Mn₅Ti(PO₄)₆ (P1) by r²SCAN+U => hole effective density of states (Nv) at 300 K 8.8e+19 per cm³, energy separation to the next valence band of the same spin 0.24 eV, splitting between the highest spin-up and highest spin-down valence states 0.15 eV
Eu₄Bi₂O (I4/mmm) by r²SCAN+rVV10 => intraband plasma frequency 0.54 eV, v_F,rms 2.33 ×10⁵ m/s, λ × ρ_0 414 ×10⁻¹⁶ Ω m², minimum unscreened plasma frequency 0.53 eV, largest intraband plasma frequency 0.55 eV, ρλ product along the best axis 401 ×10⁻¹⁶ Ω m²